When In₂GeSe [I4̄2d] (start: r²SCAN) is calculated with G0W0's levels and their symmetry (from r²SCAN, with HSE06's spin-orbit coupling), the classification margin from one-shot GW is 0.32 eV and the E_inv (G0W0, negative for inverted bands) is 0.32 eV. When ZrMo₂Al₄ [I4/mmm] (start: r²SCAN) is calculated with G0W0's levels and their symmetry (from r²SCAN, with HSE06's spin-orbit coupling), the classification margin from one-shot GW is 0.03 eV and the E_inv (G0W0, negative for inverted bands) is -0.03 eV. When CdIn₂GeAs₄ [I4̄] (start: HSE06) is calculated with G0W0 from HSE06 with spin-orbit coupling, the classification margin from one-shot GW is 0.25 eV and the E_inv (G0W0, negative for inverted bands) is 0.25 eV. When α-As2Te3 [C2/m] (start: HSE06) is calculated with G0W0 from HSE06 with spin-orbit coupling, the classification margin from one-shot GW is 0.68 eV and the E_inv (G0W0, negative for inverted bands) is 0.68 eV.